Calculated properties

Ba2LaNbO6 (P21/c) by DFT-HSE06 -> theoretical minimum direct band gap 4.68 eV
LuHS (P-6m2) by r2SCAN+D4 -> E_f -1.75 eV per atom
tungsten molybdenum telluride WMo2Te6 (P-6m2) by r2SCAN+D4 -> minimum eigenvalue of the hole effective-mass tensor 0.69 m₀, separation ΔE between the top valence band and the next lower band at the hole band edge 0.17 eV, averaged effective mass of the heavier carrier type (electron or hole) 1.04 m₀
nickel dioxide (Pnnm) by DFT-HSE06 -> theoretical band gap E_g 0.58 eV
In3AlSe5S (P1) by r2SCAN+rVV10 -> E_f -0.76 eV per atom
molybdenum silicide MoSi (P4/nmm) by DFT-r2SCAN -> width of the spectral range with hyperbolic behavior 0.00 eV, CIE 1976 a,b chroma 4, L* 78, a* 0.00, color coordinate b* 4, smallest eigenvalue of the plasma frequency tensor 3.48 eV
rhombohedral germanium monoselenide by optB86b-vdW -> magnetic moment 0.00 μB/atom
Ga3Si2HSe3 (P-3m1) by r2SCAN+D4 -> theoretical minimum direct band gap 1.62 eV
Sr2SiAs2F2 (P-4m2) by DFT-HSE06 -> theoretical minimum direct band gap 0.91 eV
SrIr2GeAs (I4mm) by DFT-r2SCAN -> magnetic moment 0.00 μB/atom
La4O5Te (P-3m1) by a calculation of effective masses (r2SCAN on HSE06's structure, without spin-orbit coupling) -> minimum eigenvalue of the hole effective-mass tensor 0.55 m₀, separation ΔE between the top valence band and the next lower band at the hole band edge 0.00 eV, smallest splitting between the lowest and next conduction bands near the conduction band minimum 0.29 eV, smallest separation ΔE_min to the next band for near-edge hole states 0.00 eV
potassium lithium sulfide KLiS (P4/nmm) by DFT-HSE06 -> cell volume per atom 21.5 Å^3/atom